Calculated properties

gas-phase reaction In(nBu)Cl2 → InHCl2 + C4H8, C4H8: 1-butene / transition-state theory on PBE0-D3(BJ) (remark: not checked against measurements) / log10 of the HPL rate constant k∞ in s⁻¹ at 200 °C -8.1 / log10 of the HPL rate constant k∞ in s⁻¹ at 300 °C -4.4 / log10 of the HPL rate constant k∞ in s⁻¹ at 400 °C -1.8
interstitial hydrogen in low-density amorphous InGaZnO4 (5.24 g/cm³), 168-atom sample no. 5 / HSE06 (relaxed in HSE06) + transition-state theory with r2SCAN prefactors (remark: a learned potential made the glass; the activation energy is too high, to judge by measurements) / log10 of the effective defect diffusivity in cm²/s at 100 °C, Fermi level at the conduction band minimum, including trapping at charge -1 -15.8 / log10 of the effective defect diffusivity in cm²/s at 200 °C, Fermi level at the conduction band minimum, including trapping at charge -1 -12.8 / log10 of the effective defect diffusivity in cm²/s at 300 °C, Fermi level at the conduction band minimum, including trapping at charge -1 -11.0 / log10 of the effective defect diffusivity in cm²/s at 400 °C, Fermi level at the conduction band minimum, including trapping at charge -1 -9.7
ZnCl2 on clean Cu(111), coverage 1.14 per nm², intact / vdW-DF2 (remark: the same calculation in r2SCAN+rVV10 missed its lab check; at best metastable, as a reacted form is lower in r2SCAN+rVV10) / electronic adsorption energy ΔE_ads, exothermic negative -0.79 eV
a-Ga-Zn-O (cation ratio Ga:Zn = 1:5), Ga atom (bonded to 4 O; 3.91 Å from the defect) at interstitial H (charge -1; as a hydroxyl; nearest metals Zn at 2.5 Å, Zn at 2.6 Å, Zn at 2.7 Å, Zn at 3.0 Å and Zn at 3.0 Å) / LAK on r2SCAN geometries (remark: such values missed their lab check; a learned potential made the glass; it may ionize in a larger cell; metals trap two of the electrons, and in HSE06 such forms are almost never as stable as charge +1) / C_Q(⁷¹Ga) 10.4 MHz
the gas-phase dissociative electron attachment e⁻ + IrH2F → IrHF⁻ + H / r2SCAN-D4//ωB97X-D3(BJ) (remark: not checked against measurements) / Eth (thermochemical, 0 K) 0.63 eV
initially bare monoclinic HfO2(-111), then modified (O replaced by 2 F: 5.3 per nm²), recoil ejection of HfF from the surface, kick along the outward normal to the group HfF as a whole, which has 3 Hf-O and 4 Hf-F bonds to the surface and whose Hf lies 1.86 Å below the highest atom, 1.31 nm² cell at 0 K, one trajectory after a recoil of 20.54 eV / r2SCAN molecular dynamics (remark: may be off, as the trajectory didn't conserve energy well) / potential energy gain after 13.13 fs 1.04 eV / potential energy gain after 23.66 fs 2.33 eV / potential energy gain after 37.04 fs 4.62 eV / potential energy gain after 51.36 fs 6.89 eV / potential energy gain after 68.49 fs 8.14 eV / potential energy gain after 88.5 fs 9.56 eV
gas-phase reaction Sn(tBu)(NMe2)3 + HF → SnF(NMe2)3 + isobutane / transition-state theory on ωB97M-V//PBE0-D3(BJ) (remark: not checked against measurements; the barrier from the reactants' complex may be much higher) / decadic logarithm of the rate per molecule (s⁻¹) at T = 200 °C with 100 Pa of the co-reactant -9.1 / decadic logarithm of the rate per molecule (s⁻¹) at T = 300 °C with 100 Pa of the co-reactant -7.1 / decadic logarithm of the rate per molecule (s⁻¹) at T = 400 °C with 100 Pa of the co-reactant -5.6
Si at the fcc Ir Σ9 (221)[1-10] symmetric tilt GB, most stable interstitial site, one solute atom per 0.89 nm² / r2SCAN (remark: this method missed its lab check) / solute binding energy relative to a substitutional site in bulk Ir, negative if bound -0.71 eV